| Formula | Symmetry | System | Functional | Remark | Result |
|---|---|---|---|---|---|
| reaction Mo((CH3)3CN)2(N(CH3)2)2* + H* → Mo((CH3)3CN)2(N(CH3)2)* + HN(CH3)2* on Mo/N-terminated β-Mo2N(001) | - | - | rev-vdW-DF2 | the program warned about an electronic state; the saddle is only one stage's, and another may be higher; DFT didn't follow the whole path | stretched Mo-N bond length in the TS geometry (bond breaking) 2.38 angstrom; r(N···H) of the newly forming bond in the transition structure 1.29 angstrom; absolute value of the transition-state imaginary frequency, frozen slab 894 cm⁻¹; net charge on the adsorbate at the saddle point (Bader partitioning) -1.26 e; change in forward activation energy on including zero-point energy 0.04 eV |
| LaZnGa | #194 | at the r2SCAN equilibrium geometry | GGA-PBEsol | - | ρλ along the a axis at constant λ 24.7 ×10⁻¹⁶ Ω m²; c-axis ρ₀λ figure of merit in the constant-mean-free-path approximation 45.0 ×10⁻¹⁶ Ω m²; product of bulk resistivity and electron mean free path ρ_0λ (constant λ, conductivity averaged over directions) 29.1 ×10⁻¹⁶ Ω m² |
| silicon (Si) | - | substitutional Tc (TcSi), charge 0, spin 1/2, about D2d symmetry, nucleus: Si with 4 Si at 2.36 Å, 5.93 Å from the atom with the most spin, mean of 4 alike | r²SCAN on HSE06 geometries | the isotropic part lacks core polarization | A_iso(²⁹Si) -1.42 MHz; anisotropic HF interaction constant b for ²⁹Si (defined by A∥ = a + 2b) -0.56 MHz |
| a-Si3N4 with 4.3 NH2/nm² and 4.3 NH/nm² | - | bis(ethylcyclopentadienyl)ruthenium adsorbed on a full inhibitor layer of pivalic acid (bound by tBuCOOH + NH2* → C5H9O2* + NH3; 3.4 per nm²), surface cell area 1.16 nm², p = 10 Pa | transition-state theory on r²SCAN+rVV10 | not checked against measurements; one patch of a glass that a learned potential made; the slab has a lower form; with estimated vibrations | log₁₀ of the equilibrium fractional surface coverage of the undissociated molecule at 250 °C, reactions excluded -9.1 |